First-principles data

Task: estimate the PBEsol ΔSCF on r²SCAN+rVV10 geometries result for a C atom (bonded to O and 2 C, and to Ru of the surface; one of 2 alike) of intact adsorbed 2,2,6,6-tetramethyl-3,5-heptanedione (enol) on pristine ruthenium (0001) substrate (coverage 0.63 per nm²) (remark: its lab check passed, but had no case like this).
Answer: C 1s binding energy (referenced to the Fermi level, calibrated to one measured line) 285.14 eV

Task: estimate the r²SCAN result for Mg-substituted polar orthorhombic ZrO2 with Mg on 3.12% of cation sites, having compensating vacancies on 1.56% and uncompensated vacancies on 1.56% of its O sites (stress-free, one quasi-random Zr31MgO62 cell, single domain, axis 1 the long one and 3 along the polarization as counted from fluorite) (remark: not checked against measurements).
Answer: elastic tensor component C11 333 GPa, elastic tensor component C22 367 GPa, elastic tensor component C33 367 GPa, elastic tensor component C23 122 GPa, elastic tensor component C13 100 GPa and elastic tensor component C12 129 GPa

Task: estimate the r²SCAN result for a Ga atom (bonded to 4 O; 2.95 Å from the defect) at an O vacancy holding two H (charge +2; as one H on metal and a hydroxyl; the missing O was bonded to 3 Ga; nearest metals Ga at 1.8 Å, Ga at 2.3 Å, Ga at 2.7 Å, Ga at 3.0 Å and Ga at 3.0 Å) in amorphous In-Ga-O with In:Ga = 1:2 (remark: not checked against measurements; a learned potential made the glass; without the cell's charged background, about 0.2 eV higher per unit of positive charge; with the core hole its sign may differ).
Answer: initial-state Ga 1s core-level binding energy shift relative to the Ga average in the defect-free film 0.03 eV and Ga 1s binding energy shift in the initial-state approximation, relative to the same atom without the defect 0.11 eV

Task: estimate the RPBE on rescaled rev-vdW-DF2 geometries result for Sc_Rh in the outermost atomic layer of Rh(111) (remark: the same calculation in rev-vdW-DF2 missed its lab check on pure metals).
Answer: energy to replace one rhodium atom with scandium using the elemental solids as reservoirs -2.34 eV and segregation energy ΔE_seg referenced to a like site 4.3 Å beneath the surface (negative values favour this site) -0.47 eV

Q: What does r²SCAN+rVV10 give for polar orthorhombic ZrO2 (space group 29) with cation-site Ga at 6.25% and compensating O vacancies on 1.56% of the O sublattice ((001) film at +2% biaxial strain, one quasi-random Zr30Ga2O63 cell)?
A: The mean bond length of gallium atoms is 1.945 Å.

Q: What does PBE0-D3(BJ)/SMD//B3LYP-D4 give for the aqueous cleavage of the Si-N bond of Si(SiH3)(NH2)2-NHSiH3 (a cluster model of silicon-rich nitride) by water (helped by H3PO4) (3 further explicit waters, etchant at 1 mol/L, associative path) (remark: this method missed its lab check; probably overstates the barrier, as another protonated group would leave first; another of the molecules may react from a side branch more easily; ωB97M-V's Si-N barriers are far below those from measured etch rates)?
A: The effective activation Gibbs energy at 25 °C (maximum rise above the lowest preceding minimum, reactants included) is 35.6 kJ mol⁻¹ and the log10 of the Eyring rate constant per bond (s⁻¹) at 25 °C and 1 M etchant is 6.6.

Task: estimate the HSE06 on r²SCAN geometries result for an O atom (bonded to 3 In and 1 Zn; 2.58 Å from the defect) at an O vacancy (charge +2; the missing O was bonded to 2 In, 1 Ga and 1 Zn; nearest metals In at 2.3 Å, In at 2.6 Å, Zn at 2.7 Å, Ga at 2.7 Å and In at 3.4 Å) in amorphous multicomponent oxide with In, Ga and Zn cations in a mole ratio of 2:3:1 (remark: such values missed their lab check; a learned potential made the glass).
Answer: ¹⁷O C_Q -1.90 MHz

Q: What does HSE06 on r²SCAN+rVV10 geometries give for GaN with dual cation substitution by Zn (8.33%) and Zr (8.33%) in the layered-hexagonal (h-BN-type) phase, layers held planar (clamped to the wurtzite phase's (0001) plane at +2% biaxial strain, one quasi-random Ga40Zn4Zr4N48 cell) (remark: not checked against measurements)?
A: The ΔE_v (E_v minus that of the wurtzite film, anion-referenced) is 0.36 eV and the conduction band offset (this phase's CBM minus the wurtzite film's, aligned on the anions) is 0.23 eV.

Q: What does RPBE give for interstitial N at the coincidence interface of NiAl(110) with N-terminated wurtzite AlN(000-1) (one solute atom per 0.93 nm², matched at 8:11 surface cells, rotated by 12.4°, AlN strained by 3.7% and -2.7%) (remark: not checked against measurements; an idealized interface, with no sites tried inside the AlN)?
A: The lowest segregation energy relative to an interstitial site in bulk NiAl (negative = favored) is -2.03 eV.

Task: estimate the DD-PBE0 on HSE06 geometries result for the Be–Al complex (Be_Ga–Al_Ga) in alpha-gallium nitride (charge 0, spin 1/2, about Cs symmetry, nucleus: Al with 4 N at 1.88 to 1.90 Å, part of the defect, 1.89 Å from the atom with the most spin).
Answer: quadrupole coupling constant C_Q(²⁷Al) 4.43 MHz and Voronoi spin population of the atom -0.001 electrons

Q: What does PBEsol ΔSCF on r²SCAN+rVV10 geometries give for a Cl atom (bonded to Si) of intact adsorbed SiHCl3 on bare, unpassivated (-111) surface of the monoclinic polymorph of ZrO2 (coverage 0.75 per nm²) (remark: its lab check passed, but had no case like this; at best metastable, as a reacted form is lower)?
A: The Cl 2p3/2 core ionization energy (relative to the vacuum level of the surface with no adsorbate, calibrated using one experimental peak) is 204.16 eV.

Q: What does PBE0-D3(BJ)//ωB97X-D3(BJ) give for the product complex of the gas-phase protolysis TaH3Cl2 + H2 → TaH4Cl + HCl (singlet) (remark: not checked against measurements)?
A: The H_rel (298 K, separated reactants as zero) is 155.8 kJ mol⁻¹.

Q: What does HSE give for a Ru-for-Al substitution in α-aluminum oxide (R-3c) (charge -2, spin 1/2, about C1 symmetry, nucleus: O with 4 Al at 1.84 to 2.02 Å, 4.77 Å from the atom with the most spin) (remark: this charge is never the stable one)?
A: The ¹⁷O principal hyperfine coupling constant (smallest in magnitude) is -5.03 MHz, the ¹⁷O HFC principal value A_ii (second largest in magnitude) is -5.06 MHz, the ¹⁷O principal hyperfine coupling constant (largest in magnitude) is -7.14 MHz and the core spin-polarisation contribution to A_iso(¹⁷O) is 0.38 MHz.

Task: estimate the RPBE on r²SCAN geometries result for a single interstitial Re atom in a-Ir45Ta55 (relaxed from the largest voids, mean over sites) (remark: the same calculation in r2SCAN missed its lab check; a learned potential made the glass; single hops understate the barrier to diffusion).
Answer: min E_m (single hop) 1.49 eV

Q: What does PBE0-D3(BJ)//ωB97X-D3(BJ) give for the ligand-exchange pathway from Ti(C2H5)2F2 + Zn(C2H5)2 to Ti(C2H5)3F + Zn(C2H5)F in the gas phase (remark: not checked against measurements)?
A: The ΔH of reaction at 298 K is 106.6 kJ mol⁻¹.

Task: estimate the r²SCAN result for a single F atom inserted into amorphous W2C (mean over cells, without zero-point energy) (remark: not checked against measurements; the glass itself settled at a site, which makes this unsure; a most stable site has a host atom moved to another place, and a lower one may have been missed; the search's rougher settings may have chosen the wrong site or path; the chain of hops may not join up in DFT; an unconverged hop may be higher; for H in metallic glasses such barriers are mostly above the measured ones; a learned potential made the glass).
Answer: diffusion activation energy 2.81 eV

Q: What does r²SCAN give for a Ge dangling bond (backed by two Ge and one Si) with P in place of the Ge near the interface of SiO2 on relaxed Si0.25Ge0.75(001) (0.5 Å into the Si0.25Ge0.75 from interface 2) (remark: one site in one model; shallow levels aren't counted)?
A: The stable charge state q for E_F anywhere in the Si0.25Ge0.75 band gap is 0.00 e.

Task: estimate the r²SCAN+rVV10 result for the etch step (*Si)SiCl3 + *Si-Cl → *Si-*Si + SiCl4(g) (SiCl4 leaving, with a neighbour's Cl; once the site has reacted with 2 Cl2) on Si(100)-(2×1), with one Cl on each dimer atom (1.18 nm² cell) (remark: not checked against measurements; includes the strain of a crowded layer; the atom is taken from another neighbour than the equation's).
Answer: reaction energy (to separated products), optimal site found -1.00 eV

Q: What does ωB97X-D3(BJ) give for the transition state of the gas-phase oxidative addition WCp2 + PH3 → WH(PH2)Cp2 (triplet path)?
A: The modulus of the imaginary frequency ω‡ is 787 cm-1, the sum of Hirshfeld charges on the atoms of the first reactant is -0.09 e and the fragment spin population of reactant 1 is 1.72.

Task: estimate the HSE result for the N–C complex (N_O–C_O) in α-quartz silica (in its lowest form at each charge) (remark: the supercell may bias an open shell's anisotropy; depends on the cell's size; not checked against measurements).
Answer: formation energy change ΔE_form of the defect in charge state 0 for a -1.5% hydrostatic change in cell volume -69 meV, formation energy change ΔE_form of the defect in charge state 0 for a +1.5% hydrostatic change in cell volume 85 meV, formation energy at -2% (001) biaxial strain relative to the unstrained crystal, q = 0 -200 meV, formation energy at +2% (001) biaxial strain relative to the unstrained crystal, q = 0 311 meV, formation energy at -1% strain under [100] uniaxial stress relative to the unstrained crystal, charge state 0, energetically most favourable orientation -123 meV and formation energy at +1% strain under [100] uniaxial stress relative to the unstrained crystal, charge state 0, energetically most favourable orientation -21 meV

Q: What does r²SCAN ΔSCF give for an In atom (with a share of the trapped electrons; neighbours O at 2.09, 2.12, 2.19 and 2.22 Å; nearest metal In at 2.87 Å; 4.29 Å from the defect) at interstitial H (charge -1; as a hydroxyl; nearest metals Zn at 2.5 Å, In at 2.8 Å, In at 3.0 Å, In at 3.1 Å and Zn at 3.2 Å) in amorphous multicomponent oxide with In, Ga and Zn cations in a mole ratio of 2:1:2 (remark: not checked against measurements; a learned potential made the glass; metals trap two of the electrons, and in HSE06 such forms are almost never as stable as charge +1; without the cell's charged background, about 0.2 eV higher per unit of positive charge)?
A: The In 3d core-level binding energy shift relative to the In average in the defect-free film is -0.46 eV.

Q: What does rev-vdW-DF2 give for an ordered monolayer of the amine C6H7N (R-NH2 → RNH2*, R = phenyl) on pristine (0001) facet of Re (5.08 molecules per nm², 2 per cell) (remark: not checked against measurements)?
A: The surface work function prior to functionalisation is 5.28 eV.

Task: estimate the r²SCAN+rVV10//rev-vdW-DF2 result for Ni(Me-amd)2 adsorbed on Al-terminated Ni2Al3(10-11) (Me-amd: N,N'-dimethylacetamidinate) (remark: the same calculation in rev-vdW-DF2 missed its lab check on binding energies; some starts fell apart, so it may be short-lived).
Answer: harmonic Gibbs free energy of adsorption at 10 Pa and 200 °C -3.88 eV, harmonic Gibbs free energy of adsorption at 10 Pa and 300 °C -3.52 eV and harmonic Gibbs free energy of adsorption at 10 Pa and 400 °C -3.16 eV

Task: estimate the PBEsol ΔSCF on r²SCAN+rVV10 geometries result for a C atom (bonded to O and 2 C, and to Pt of the surface; C-O 1.36 Å, C-C 1.49 to 1.53 Å, C-surface Pt 2.11 Å) of intact adsorbed hexafluoroacetylacetone (enol) on bare Pt(111) (coverage 0.94 per nm²) (remark: its lab check passed, but had no case like this).
Answer: C 1s binding energy (referenced to the Fermi level, calibrated to one measured line) 285.64 eV

Q: What does r²SCAN+rVV10//rev-vdW-DF2 give for the loss of one O atom from adsorbed HCOOH to the Mo(321) surface, leaving CHOH* and O*, at a C6H6 precoverage of 1.2 per nm² (1.67 nm² cell) (remark: not checked against measurements)?
A: The ΔE of reaction with adsorbates at infinite separation is -1.19 eV.

Q: What does harmonic transition-state theory on rev-vdW-DF2 give for the reaction Mo(CH3NCH2)* → Mo* + CH3NCH2* on Si-terminated Mo3Si(110) precovered with 17.7 Si per nm² (1.35 nm² cell) (remark: this method missed its lab check on clean surfaces' barriers; the surface itself rearranges; the barrier may be too high, as the path starts above the reactants' lowest state; the search may have missed a lower arrangement of the layer; only an estimate, as no saddle converged)?
A: The log10(k_f/s⁻¹) at 200 °C is -2.9, the log10(k_f/s⁻¹) at 300 °C is 0.1 and the log10(k_f/s⁻¹) at 400 °C is 2.2.

Task: estimate the DD-PBE0 result for one Cl atom replacing one O atom in amorphous In-Ga-Zn oxide (In:Ga:Zn atomic ratio 1:1:2) (mean over sites) (remark: a learned potential made the glass; not checked against measurements; the sites that gave a value needn't be typical).
Answer: Fermi level, counted upwards from the conduction band minimum, at which the ion takes two electrons and parts into a neutral O vacancy and a distant ion (charge +1) -0.06 eV

Q: What does HSE06 ΔSCF on r²SCAN+rVV10 geometries give for a surface O atom (bonded to H and 3 La, and to Zr of the adsorbate; donating an H bond to N; 0.1 Å below the adsorbate-free surface's top heavy atom) beside the adsorbed product of the step O-H* + Zr(NMe2)4 → O-Zr(NMe2)3* + HNMe2 on hydroxylated hexagonal La2O3(0001) (10.0 OH/nm²) (coverage 0.83 per nm²) (remark: its lab check passed, but had no case like this; one of several forms of this termination; the surface is metastable, as it has a lower form; the substrate's O line converged slowly; the product may have lower forms; a little less sure, as it converged slowly)?
A: The XPS chemical shift of O 1s from the substrate component is 2.10 eV.

Q: What does rev-vdW-DF2 give for the reaction Ni(CH2CHCH2)(Cp)* → Ni(cyclo[CCHCHCHCH])(CH2CHCH2)* + H* on Ni-terminated δ-Ni2Si(100) (axes b < a < c) precovered with 2.9 N(CH3)2 per nm² (1.05 nm² cell) (remark: this method missed its lab check on clean surfaces' barriers; the layer rearranges into a higher form than its reference, and a lower one may exist; an adsorbate's ring lies on the surface, and has nearly left its metal)?
A: The E_TS − E_IS, with the adsorbed reactant as initial state is 0.93 eV.

Q: What does harmonic transition-state theory on r²SCAN+rVV10//rev-vdW-DF2 give for the reaction Ni(Me-amd)2* → Ni(CH3NC(CH3)NCH2)(Me-amd)* + H* on Al/Ni-terminated NiAl(110) precovered with 12.2 Al per nm² (1.64 nm² cell, Me-amd: N,N'-dimethylacetamidinate) (remark: the same calculation in rev-vdW-DF2 missed its lab check on clean surfaces' barriers; the surface itself rearranges; an adsorbed state may be short-lived; may be too fast, as any rise to the separated fragments isn't counted)?
A: The log10(k_f/s⁻¹) at 200 °C is -4.1, the log10(k_f/s⁻¹) at 300 °C is -1.0 and the log10(k_f/s⁻¹) at 400 °C is 1.1.

Q: What does RPBE//rev-vdW-DF2 give for the surface step CH3NC(CH3)O* + O* → CH3C(O)NCH2* + OH* on the (111) face of nickel (remark: the program warned about an electronic state)?
A: The E_a relative to separately adsorbed reactants is 1.53 eV.

Task: estimate the r²SCAN result for In on Nb's site in amorphous Ni60Nb40 (mean over sites) (remark: a learned potential made the glass).
Answer: net Bader charge of In 0.11 e, volume of the Bader basin of In 17.3 Å³, on-site magnetic moment of In 0 Bohr magnetons and d_min(In–X), X = any neighbouring atom 2.64 Å